HSEsol gives CoCu2SiS4 [#121] a theoretical energy gap of 1.80 eV.
MS2 gives PtNiGe [Pm] (+1.6% biaxial strain in the (010) plane, other dimensions held) an electronic density of states near the Fermi level (within about 0.4 eV) of 0.302 states/eV per atom.
DFT-HSE06 gives ZrVN2 [Pmm2] a magnetization M of 0.29 Bohr magnetons per atom.
PET-OMat-S (machine-learned potential) predicts that W2TaN3 [#155] has a K0 of 345 GPa.
DFT-r2SCAN predicts that W3MoGe2Si6 [C2/m] has a volume per atom of 13.8 Å³/atom.
DFT-PBE predicts that Co6PrEr [#160] has a lattice parameter a of 4.983 Å and a unit cell dimension c of 49.69 Å.
DFT-PBE gives TiC [P-6m2] an electronic density of states near the Fermi level (within about 0.2 eV) of 0.205 states/eV per atom, a Fermi velocity averaged over the Fermi surface of 2.649 10⁵ m/s and an energy difference ΔE vs. the rock salt (B1) structure of 680.2 meV/atom.
DFT-r2SCAN predicts that SnCa6SiN2 [#225] has a K0 of 60 GPa.
DFT (LDA) predicts that Na3NbO8 [I-42m] has an average electron effective mass of 2.07 m0.
GFN1-xTB (tight binding) predicts that Al2PAs [R3m] (+2.4% biaxial strain in the (0001) plane) has a volume per atom of 22.2 Å³/atom.
DFT-PBEsol gives GaAsP2Se6 [#4] (biaxially strained by -2% in the (100) plane) a volume per atom of 23.0 Å³/atom.
HSE06@PBE gives Zn5MgO6 [#8] (-3% axial strain along [100] at fixed cross-section) a theoretical energy gap of 3.02 eV.